Task: estimate the r2SCAN+rVV10 result for Sb_4 cluster on the clean GaN(10-10) surface (minimum-energy piled-up or vertical arrangement).
Answer: shortest Sb-Sb bond length in the cluster 2.78 Å, nearest-neighbour distance to surface N 2.10 Å, qB(cluster) 0.73 e, cluster net spin magnetic moment from Hirshfeld analysis 0.0 Bohr magnetons and cluster–substrate binding energy excluding the relaxation of the detached cluster (positive = bound) 5.86 eV

Task: estimate the r2SCAN+rVV10 result for wz-Al0.67Sc0.33N with a cation-site B concentration of 8.33% (film orientation (0001), +3% biaxial strain, Al28Sc16B4N48 simulation cell, one quasi-random structure).
Answer: Bader charge of Al (average) 2.49 e, Bader charge of Sc (average) 1.90 e, Bader charge of B (average) 2.24 e and Bader charge of N (average) -2.27 e

Q: What does B3LYP-D4/C-PCM with 12 explicit outer waters give for the aqueous species VO2(OH)2⁻ (tetrahedral, S = 0)?
A: The mean bond length ⟨V–O_oxo⟩ is 1.643 Å, the average V–O(hydroxide) bond length is 1.804 Å, the avg. no. of H-bonds donated to outer H₂O is 2 and the average number of H-bonds accepted from outer-shell waters is 6.3.

Q: What does ωB97M-V//ωB97X-D3(BJ) give for a gas-phase ligand-exchange intermediate (reactants Ta(CH3)3Cl2 + BH3, products TaH(CH3)2Cl2 + BH2CH3) (singlet state, after bond formation but before bond cleavage) (remark: not checked against measurements)?
A: The enthalpy at 298 K with respect to the infinitely separated reactants is -73.9 kJ mol⁻¹.